Calculations on Pb5STe4 (R-3m) with HSE06 yield an enthalpy of formation of -0.48 eV/atom. With PET-MAD-S 1.6 (machine-learned potential), we obtain for MgPb2SnSe4 (C2/m) an enthalpy of formation of -0.78 eV/atom.